First-principles data

LDA run on tetragonal Hf2TiVMo8 in P-4m2, #115 (remark: doubtful: it includes the strain energy of another functional's geometry) finished: excess enthalpy over a mechanical mixture of P-4m2 TiV3Mo8 and P-4m2 Hf3TiMo8 = -0.999 meV per atom